DFT results

Calculations on zirconium titanate (ZrTiO4) (Pca2_1, No. 29) with r2SCAN meta-GGA yield a crystal density of 5.15 g/cm³, an energy above the convex hull of competing phases of 8 meV atom⁻¹ and a cohesive energy E_c of 7.15 eV per atom. Measurements on ZrTiO4 (orthorhombic, Pbcn) find a density of 5.15 g/cm³ (theoretical density from unit cell).
With r2SCAN meta-GGA, we obtain for In5ScO4 (P-3m1, No. 164) a crystal density of 6.39 g/cm³, an energy above the convex hull of competing phases of 50 meV atom⁻¹, a cohesive energy E_c of 4.43 eV per atom and a total DOS at the Fermi energy of 0.16 per eV per atom.